Computed values

DFT-HSE06 gives substitutional K on the Al site in YAG (YAG) (on the 16a site with 6 O neighbours at a mean 1.92 Å) (remark: a lower state may be missing) a ZPL (e⁻ capture at q = -1) of 4.70 eV, a structural relaxation energy after a defect of charge -1 captures an electron of 1.49 eV, a mean phonon energy ħω for electron capture at q = -1 of 68 meV, a lower bound on the HR factor for electron capture at charge -1 of 21.8, a classical energy barrier to non-radiative electron capture by the defect in charge state -1 of 1.74 eV and a vertical emission energy for radiative electron capture by the -1 state of 3.21 eV.